First-principles data

Crystal  Space group  System  Functional  Remark  Magnetization M [Bohr magnetons per atom]  experiment
Y4FeZn3  P4/mmm  -  HSEsol  doubtful: the cell isn't fully relaxed  0.19  -
HfFe4Al  F-43m  spins parallel  DFT-r2SCAN  -  1.26  -
TiFe2Al  P4/mmm  -0.75% biaxial strain in the (100) plane  PBEsol+SOC  -  0.13  unstrained TiFe2Al (phase not stated): saturation moment per atom = 0.0275 μB (4.2 K)
Ni2FeTa  P4/mmm, tetragonal  -  BLYP  -  0.22  -